According to DFT-PBEsol, ZrTaW2Ge2 (#99) has a formation energy of -0.27 eV per atom.
At the DFT-r2SCAN level, Zr2AgIn (#25) shows a formation energy of -0.19 eV per atom.
At the mBEEF level, Ac2NSeI (#12) (remark: doubtful: it includes the strain energy of another functional's geometry) shows a formation energy of -1.89 eV per atom.
According to WC, InAl3As4 (Amm2) has a volume of 24.1 Å³ per atom.
At the DFT-HSE06 level, AlBAs2 (#31) shows a volume of 17.9 Å³ per atom.
According to DFT-PBEsol, Y2PdCd (#123) has a density of states within about 0.2 eV of the Fermi level of 0.620 states/eV per atom, a mean Fermi velocity of 4.688 10⁵ m/s, a shear modulus (Hill average) of 29.75 GPa, a Young's modulus (Hill average) of 79.07 GPa, an elastic constant C11 of 115.4 GPa and an elastic constant C12 of 59.53 GPa.
At the rVV10 level, HfVS4 (#10) shows a density of states within about 0.2 eV of the Fermi level of 0.499 states/eV per atom, a spin polarisation near the Fermi level of 92.29 %, a shear modulus (Hill average) of 26.77 GPa, a Young's modulus (Hill average) of 66.29 GPa, a largest spin moment on one atom of 1.056 μB and a Poisson's ratio (Hill average) of 0.238.
At the HSE12s level, ZnCd2HgS3Se (#6) shows a bulk modulus of 60 GPa.
According to r²SCAN-L, RuSn2 (#140) has a formation energy of -0.08 eV per atom.
At the optPBE-vdW level, alpha-NaFeO2 (R-3m) (remark: not the ground state) shows a density of states within about 0.4 eV of the Fermi level of 0.544 states/eV per atom, a spin polarisation near the Fermi level of -2.35 % and a largest spin moment on one atom of 3.949 μB. Experimentally, NaFeO2 (β, Pna21) has an ordered moment of 4.2 μB (for Fe, 290 K).
According to DFT-HSE06, TaTi2MoP4 (#25) has a density of states within about 0.2 eV of the Fermi level of 0.231 states/eV per atom, a spin polarisation near the Fermi level of -15.12 % and a largest spin moment on one atom of 0.422 μB.
At the LC-ωPBE level, ScInS2 (#194) shows a theoretical smallest direct gap of 6.183 eV.